First-principles data

ZnCo4Ti3 (C2/m); GGA-PBEsol; magnetic moment 0.2 Bohr magnetons per atom
Cu3Ag2Co2 (C2/m), (001)-oriented surface, thickness t = 11.8 Å; optPBE-vdW; E_vac − EF 4.4 eV
PdTaTe2 (P2_1/c); rVV10; DOS near EF (about ±0.4 eV) 0.451 states/eV per atom; Voigt–Reuss–Hill shear modulus 17.01 GPa; Young's modulus E in the Hill approximation 45.09 GPa; Hill-averaged Poisson ratio 0.325
MoTa (C2/m), (100)-oriented surface, thickness t = 4.0 Å; LDA; calculated band gap Eg 0.0 eV
Ni3AsS (Pmc2_1), (010)-oriented surface, thickness t = 12.9 Å; optB88-vdW; DOS near EF (about ±0.2 eV) 0.742 states/eV per atom
half-Heusler IrZrAs, (110)-oriented surface, thickness t = 17.2 Å; HSE12s (remark: doubtful: it includes the strain energy of another functional's geometry); surface formation energy 1.9 J m⁻²
Zr2Hf3S2Se8 (Cm); HSEsol+SOC; calculated band gap Eg 0.9 eV
Ba3Ga2 (C2/c), (110) surface, 18.4 Å film; rev-vdW-DF2; calculated band gap Eg 0.0 eV